Computed values

[DFT (r2SCAN)] ZrCoGe (010) (space group Pnma, #62), film 5.8 angstroms in thickness: electronic DOS in a window of about ±0.2 eV centered on the Fermi energy = 0.646 states/eV per atom
[hybrid DFT (HSE06)] TbGa2 (space group P6/mmm): calculated VBM–CBM gap = 0.00 eV
[DFT (r2SCAN)] Ti₈MnWCo₂ (space group C2/m, #12): mean interatomic distance between manganese and its 8 nearest neighbouring atoms = 2.560 angstrom, mean interatomic distance between tungsten and its 8 nearest neighbouring atoms = 2.647 angstrom
[DFT-PBEsol] zinc-blende ZnS, scandium-for-zinc substitution (Sc_Zn), 1 out of 27 (remark: doubtful): energy of substitution = -0.51 eV
[DFT-PBEsol] Ba₃Ga₂Si₄ (space group C2/m, #12): E_f = -0.49 eV atom⁻¹
[hybrid DFT (HSE06)] PdAu2Zn6 (space group C2/m), (100) surface, 4.2 Å film: calculated VBM–CBM gap = 0.00 eV
[PET-OMat-S (machine-learned potential)] CdIn₂SiAs₄ (space group I4̄2m, #121): modulus of rigidity (Hill average) = 27.85 GPa, Hill-averaged Young's modulus = 71.19 GPa, C11 = 79.44 GPa, C12 = 39.89 GPa, C13 = 41.84 GPa, C33 = 75.21 GPa
[hybrid DFT (HSE06)] Cu₂Ga₂SeTe₃ (space group C2, #5), mercury-for-gallium substitution (Hg_Ga), 1 out of 8: calculated maximum gap around the Fermi energy = 1.087 eV, calculated energy gap between occupied and unoccupied states = 0.000 eV